Computed values

intermetallic HfInGa$_2$ (space group Cmcm)
functional: r2SCAN meta-GGA
crystal density: 9.47 g/cm^3
decomposition energy (negative if stable): 42 meV atom⁻¹
cohesive energy per atom: 3.94 eV per atom
DOS at E$_F$: 0.34 per eV per atom

cobalt ruthenium tungsten telluride CoRuWTe$_6$ (space group P-1)
functional: r2SCAN+rVV10
atomic volume: 24 Å^3/atom

gallium hafnium nitride GaHfN (space group I4/mmm)
functional: r2SCAN meta-GGA
enthalpy of formation: -1.0 eV per atom

YCu3GaTc3O12 (space group R-3)
functional: r2SCAN+U
net magnetization after relaxing the spin orientations: 0.15 T

GeIn$_2$PdTe$_5$ (space group P1)
functional: r2SCAN+rVV10
atomic volume: 30 Å^3/atom

LuNbO3 (space group P21)
functional: r2SCAN meta-GGA
enthalpy of formation: -3.3 eV per atom

intermetallic Sr$_2$CoPd$_6$ (space group Fm-3m), (331) slab
functional: r2SCAN meta-GGA
work function Φ: 3.7 eV

BaCoO3 (space group Pm-3m), (210) surface
functional: r2SCAN meta-GGA
remark: perhaps lowered by a distortion
E$_{surf}$: 0.6 J/m²

CoO$_6$PSb (space group P2$_1$/c)
functional: r2SCAN+U+rVV10
atomic volume: 11 Å^3/atom

magnesium tin antimonide MgSn$_2$Sb$_2$ (space group P-3m1), without spin polarization
functional: r2SCAN+rVV10
crystal density: 5.46 g/cm^3
cohesive energy per atom: 3.01 eV per atom
DOS at E$_F$: 0.081 per eV per atom

intermetallic Ir$_2$Au$_3$ (space group P2$_1$/c)
functional: r2SCAN meta-GGA
net magnetization: 0.0 Bohr magnetons per atom

α-gallium oxide (space group R-3c)
functional: AFQMC on cohesion (against r2SCAN)
cohesive energy correction ΔE$_{coh}$ from AFQMC: 0.04 eV per atom

zinc iron oxide ZnFe$_5$O$_8$ (space group F-43m)
functional: r2SCAN+U
B$_0$: 181 GPa

Pb2Sb2Te3 (space group R-3m)
functional: HSE06 with spin-orbit coupling
theoretical band gap: 0.0 eV

Ca$_2$GeP$_4$Pt (space group P-1)
functional: r2SCAN meta-GGA
enthalpy of formation: -0.9 eV per atom

Ti2MnCo (space group Fm-3m), (311) surface
functional: r2SCAN meta-GGA
E$_{surf}$: 2.5 J/m²

barium hafnium titanium sulfide Ba$_2$HfTiS$_6$ (space group P2$_1$/c)
functional: r2SCAN+rVV10
rigidity modulus: 35 GPa
E: 92 GPa

YCu3O6 (space group C2/m)
functional: r2SCAN meta-GGA
enthalpy of formation: -1.4 eV per atom

Ge$_3$MoN$_4$ (space group Pmc2$_1$)
functional: r2SCAN+rVV10
crystal density: 6.22 g/cm^3
decomposition energy (negative if stable): 16 meV atom⁻¹
cohesive energy per atom: 4.98 eV per atom
DOS at E$_F$: 0.07 per eV per atom

magnesium ruthenium antimonide MgRu$_3$Sb$_3$ (space group P-4)
functional: r2SCAN+rVV10
net magnetization: 0.0 Bohr magnetons per atom

intermetallic Ti$_2$Mn$_3$Ga (space group P6$_3$/mmc)
functional: DFT (PBEsol)
atomic volume: 13 Å^3/atom

NaMnMoO4F (space group C2/c)
functional: r2SCAN meta-GGA
maximum altermagnetic splitting ΔE$_{max}$: 0.34 eV
mean altermagnetic spin-splitting energy ⟨ΔE⟩: 0.086 eV
stabilization energy of the best altermagnetic state over the best non-altermagnetic state: 1.8 meV per magnetic atom

lanthanum gold silicide La$_3$Au$_5$Si$_2$ (space group P-6m2), without spin polarization
functional: r2SCAN meta-GGA
crystal density: 10.21 g/cm^3
cohesive energy per atom: 4.59 eV per atom
DOS at E$_F$: 0.524 per eV per atom

Ba$_4$O$_{18}$Sn$_3$Sr$_2$Tc$_3$ (space group P4/mmm)
functional: HSE06 hybrid DFT
largest atom-resolved magnetic moment: 1.57 μB
volume magnetization μ$_{0M}$: 0.00 T
energy gain of the FM state over the most stable alternative spin configuration: -318 meV per magnetic atom